We ran GGA-PBEsol on monoclinic Zr₂NbSiN₂ (Cm, No. 8) and found that its formation energy is -0.9 eV/atom.